First-principles data

| formula | system | functional | remark | result |
|---|---|---|---|---|
| a-InGaZnO (In:Ga:Zn = 3:2:1) | O atom (bonded to 3 In and 1 Ga; 2.78 Å from the defect) at an O vacancy holding one H (charge -1; as H on metal; the missing O was bonded to 3 In and 1 Ga; nearest metals Ga at 1.6 Å, In at 1.7 Å, In at 2.3 Å, In at 2.5 Å and Ga at 3.7 Å) | LAK on r2SCAN geometries | such values missed their lab check; a learned potential made the glass; it may ionize in a larger cell; metals trap two of the electrons, and in HSE06 such forms are almost never as stable as charge +1 | nuclear quadrupole coupling constant C_Q of ¹⁷O 2.66 MHz |
| the aqueous cleavage of the Si-N bond of Si(NHSiH3)2(NH2)-NH2 (a cluster model of silicon nitride) by F⁻ | 3 further explicit waters, etchant at 1 mol/L, associative path | ωB97M-V/SMD//B3LYP-D4 | this method missed its lab check; ωB97M-V's Si-N barriers are far below those from measured etch rates | Gibbs energy of activation at 25 °C taken as the largest increase from the reactants or any preceding minimum 58.9 kJ/mol; lg(k/s⁻¹) per bond from Eyring theory at 25 °C and c(etchant) = 1 mol/L 2.5; base-10 logarithm of the second-order rate constant per bond in L/(mol·s) from the Eyring equation at 25 °C and infinite dilution 2.5 |
| hydroxylated α-cristobalite SiO$_{2}$(101) (single silanols, 4.9 OH/nm²) | loss peak (mostly the bend of OH bonded to Hf and Si) in the infrared difference spectrum (after less before, reacting groups only, field normal to the surface, 20 cm-1 line width) of the step O-HfCl3* + N2H4 → O-HfCl2(NHNH2)* + HCl (earlier: HfCl4 binds at O-H and loses Cl as HCl), 1.6 nm² cell | r2SCAN+rVV10 | not checked against measurements; the product may have lower forms | loss of infrared intensity per cell, expressed as that of a single line of equal height 130 km/mol |
| argutite (GeO$_{2}$) | Si interstitial defect ($\mathrm{Si_{i}}$) | DD-RSH-CAM + a hydrogenic model with r2SCAN's band mass | a lower state may be missing; the host's gap may be too wide; this method missed its lab check | (2+/+) thermodynamic transition level above the valence band edge 5.15 eV; (2+/+) thermodynamic transition level below the conduction band edge 0.09 eV; (+/0) thermodynamic transition level above the valence band edge 5.21 eV; (+/0) thermodynamic transition level below the conduction band edge 0.02 eV |
| aqueous cleavage of the Si-Si bond of Si(OSiH3)3-SiH3 (a cluster model of silicon under its native oxide) by water | 3 further explicit waters, in pure water, an alternative to the lowest path found, associative path | r2SCAN-D4/SMD//B3LYP-D4 | this method missed its lab check | Gibbs energy of activation at 25 °C taken as the largest increase from the reactants or any preceding minimum 110.3 kJ/mol |
| Be-Si co-doped wurtzite GaN with 16.7% Be and 16.7% Si on the cation sites | stress-free, one quasi-random Ga32Be8Si8N48 cell | r2SCAN meta-GGA | not checked against measurements | open-circuit longitudinal sound velocity along the c axis 8.79 km s⁻¹ |
| a-InGaZnO (In:Ga:Zn = 2:1:2) | In atom (with a share of the trapped electrons; neighbours O at 2.11, 2.18, 2.34 and 2.39 Å; nearest metal Ga at 2.70 Å; 2.01 Å from the defect) at an O vacancy (charge 0; the missing O was bonded to 3 In and 1 Ga; nearest metals Ga at 1.8 Å, In at 2.0 Å, In at 2.4 Å, In at 2.5 Å and Ga at 3.5 Å) | LAK on r2SCAN geometries | such values missed their lab check, which had only other elements; a learned potential made the glass | ¹¹⁵In NQCC (C_Q) -315 MHz; EFG tensor asymmetry 0.22 |
| second intermediate in the aqueous cleavage of the Mo-O bond of MoO2(OH)-OMoO2OH (a cluster model of MoO3) by HO2⁻ (keeping its O-O bond) | 3 further explicit waters, etchant at 1 mol/L, a path on which the metal first binds the new group; at this point: with the bond whole and a new group other than water on the metal | ωB97M-V/SMD//B3LYP-D4 | - | bond order (Wiberg) of the Mo–O linkage to the departing fragment 0.71; IAO atomic charge at the Mo centre 1.89 e; IAO atomic charge on the departing O atom -0.84 e |
| rutile TiO2 with 1 Zr for Ti in 8 formula units | (101) film clamped to the lattice of RuO2, space group P1 | DFT-LDA | not checked against measurements; for one orientation of the dopants | strain energy relative to the unstrained cell 37.6 meV per formula unit; average in-plane stress (tensile positive) -8.4 GPa; in-plane misfit strain from the basal lattice constant (tensile positive) -3.46 %; strain applied to the film plane via the c lattice parameter (tension positive) 3.96 % |
| a free-standing (100) film of 6 cation layers cut from polar orthorhombic (Pca21) Hf0.5Zr0.5O2 | polar axis c, Hf and Zr in alternate planes, 2×1 cell, bare | r2SCAN+rVV10 | not checked against measurements; the k-mesh can miss a band edge | ionization energy at the positive polar face 7.50 eV; IP on the negative side of the polarization 8.22 eV; electron affinity (EA) on the face with positive polarisation charge 3.50 eV; depth of the conduction band minimum below the vacuum level of the negative polar face 4.22 eV; computed VBM–CBM gap (counting any surface states) 4.00 eV |
| gas-phase ligand-exchange reaction MoO$_{2}$Br$_{2}$ + Si$_{2}$H$_{6}$ → MoH(O)$_{2}$Br + SiH$_{3}$SiH$_{2}$Br | - | r2SCAN-D4//ωB97X-D3(BJ) | not checked against measurements | activation enthalpy at 298 K relative to the separated reactants on the singlet surface 108.6 kJ/mol |
| H-containing amorphous SiOCN (11 at.% H, simulated as Si$_{40}$O$_{40}$N$_{18}$C$_{10}$H$_{14}$) | reaction Si-N + H2 → Si-H + H-N of one molecule with one Si-N bond, at one 1.77 Å bond picked as typical, with the attacked Si bonded to 1 O, 2 N and 1 C, and the leaving N to 3 Si at angles of 107° and 122° to the bond, in the product | r2SCAN+rVV10 | the glass is a bond-switching model; the attacked bond doesn't fully break | Si–N distance (attacked atom to leaving atom) 2.03 angstrom; distance from the molecule-derived attacking H to the attacked Si site 1.52 angstrom; attacking hydrogen–transferred hydrogen separation 2.11 angstrom; leaving N–transferred H separation 1.03 angstrom |